crystal; symmetry; case; theory; remark; result; measured
KTa14Nb8Bi4; P4/mmm, No. 123; -; r2SCAN; -; magnetic moment 0.00 μB/atom; -
Ti3Co4Be7Si; R-3m, No. 166; -; r2SCAN; -; bulk modulus 150 GPa; -
Mg6TiO8; Cmcm, No. 63; -; HSE06; -; theoretical E_gap 5.37 eV; -
In16Ga3Sb25; P3m1, No. 156; non-spin-polarized; r²SCAN+rVV10; -; atomic volume 33.1 A^3/atom; -
FeGa; R-3m, No. 166; -; r2SCAN; -; "crystallographic density Dx 7.85 g/cm^3; E_hull (compound itself excluded from the hull) 11 meV per atom; cohesive energy per atom 3.86 eV/atom; N(EF) 0.48 per eV per atom"; -
BiFe2O5; Pbam; -; r²SCAN+U; -; "maximum local magnetic moment 3.89 μ_B; saturation magnetisation μ_0M_s 0.00 T; absolute value of the spin polarization at EF 0.00 %; energy advantage of parallel spin alignment over the best alternative arrangement -119 meV per magnetic atom"; -
Pt3Cu6Ge; Cmmm, No. 65; -; r²SCAN+rVV10; -; "crystallographic density Dx 13.39 g/cm^3; E_hull (compound itself excluded from the hull) 54 meV per atom; cohesive energy per atom 4.89 eV/atom; N(EF) 0.34 per eV per atom"; -
TiGe2O6; Cc, No. 9; -; r2SCAN; -; enthalpy of formation -2.23 eV/atom; -
NaZr6Ni3As7; P-6m2, No. 187; -; r2SCAN; -; "crystallographic density Dx 6.66 g/cm^3; E_hull (compound itself excluded from the hull) 15 meV per atom; cohesive energy per atom 5.13 eV/atom; N(EF) 0.24 per eV per atom"; -
indium vanadate; P-1, No. 2; non-spin-polarized; r2SCAN; -; "crystallographic density Dx 5.68 g/cm^3; cohesive energy per atom 5.28 eV/atom"; InVO4 (phase not stated): density 4.61 g/cm³ (crystalline phase)
TiBeC; P63/mmc; (0001) surface, slab: large; r2SCAN; -; "Ead of Cl using r²SCAN -3.34 eV; E_ads of OH (r2SCAN) -3.08 eV; atomic chlorine adsorption energy minus OH adsorption energy from the r²SCAN meta-GGA -0.26 eV"; -
Ba3Ru2O7; I4/mmm, No. 139; -; r2SCAN; the magnetic order is undecided; "maximum local magnetic moment 1.14 μ_B; saturation magnetisation μ_0M_s 0.28 T; absolute value of the spin polarization at EF 77 %; energy advantage of parallel spin alignment over the best alternative arrangement 1 meV per magnetic atom"; -
CuAu-ordered Ga0.5Al0.5As; -; -; r2SCAN; -; optical dielectric constant calculated with r2SCAN 9.74; -
Sc2WC2Br; P6_3/mmc, No. 194; -; r2SCAN; -; atomic volume 14.2 A^3/atom; -
MgTaAs2; P6_3/mmc, No. 194; -; r2SCAN; -; atomic volume 18.9 A^3/atom; -
Pt2ZrAl; P6_3/mmc, No. 194; (10-12)-oriented surface; PBEsol; -; work function Φ 4.24 eV; -
MgSnF6; R-3; -; r²SCAN+rVV10; -; "electron DOS mass 0.66 mₑ; hole density-of-states effective mass 21.06 mₑ; electron effective mass in the lightest direction 0.64 mₑ; largest principal value of the conduction-band effective mass tensor 0.69 mₑ; magnitude of the exchange splitting of the conduction band edge 0.00 eV; minimum energy spacing between the highest and second-highest valence bands near the band edge 0.00 eV"; -
Cu3Ga3Al2(NH3)2Se9; C2; -; HSE06; -; theoretical E_gap 1.11 eV; -
KBa5BiZn3Ge5O21; P2_1, No. 4; element: O; r²SCAN+U; -; surface V_O formation energy -0.77 eV; -
Zr2GeO2S; P4/nmm, No. 129; -; r2SCAN; -; "shear modulus G 76 GPa; tensile modulus 196 GPa"; -
Sr2MgHfO5; Ima2, No. 46; -; r2SCAN; -; "shear modulus G 64 GPa; tensile modulus 163 GPa"; -
LiCa2InSi2; Pnma, No. 62; -; r2SCAN; -; atomic volume 21.9 A^3/atom; -
Sr9Bi2Te6; Cmcm, No. 63; -; HSE06; -; "theoretical lowest direct bandgap 1.48 eV; theoretical Eg^SOC 1.18 eV"; -
YSc4SbAs4; I4/m, No. 87; -; PBEsol; -; "crystallographic density Dx 5.30 g/cm^3; E_hull (compound itself excluded from the hull) 63 meV per atom; N(EF) 0.15 per eV per atom"; -
Rb2Ag2TeS; Pmma; -; HSE06+D3; -; atomic volume 27.2 A^3/atom; -
HfTaN3; Pnma, No. 62; (1 1 0)-oriented surface; r2SCAN; -; H2 adsorption energy ΔE_ads in the molecular state from r2SCAN -0.09 eV; -
Mg12SbTe10I; P-42m, No. 111; -; the study of doping limits (r²SCAN+rVV10, against HSE06's band edges); -; "lowest Fermi level attainable by p-type doping, referenced to the VBM 1.28 eV; n-type doping limit below the conduction band minimum 0.99 eV; lesser of the p-type doping limit above EV and the n-type doping limit below EC 0.99 eV"; -
InAlSiS4; I222, No. 23; -; r2SCAN; -; enthalpy of formation -0.89 eV/atom; -
Li2Ba2CdTe3F2; Imm2, No. 44; -; r2SCAN; -; "crystallographic density Dx 5.07 g/cm^3; cohesive energy per atom 3.83 eV/atom"; -
TaWB2; P2_1/m, No. 11; (2 1 -1)-oriented surface; r2SCAN; on (21−1), next to B, Ta and W; energy of dissociatively adsorbed N2 with adjacent fragments, using the r²SCAN functional -1.71 eV; -
silicon; P2/m, No. 10; -; r2SCAN; -; "crystallographic density Dx 2.18 g/cm^3; E_hull (compound itself excluded from the hull) 98 meV per atom; cohesive energy per atom 4.57 eV/atom"; "Si (Fd-3m): density 2.33 g/cm³ (bulk); Si (diamond structure, Fd-3m): cohesive energy 4.63 eV per atom"
GaGeSe; R-3m, No. 166; -; HSE06+D3; -; enthalpy of formation -0.44 eV/atom; -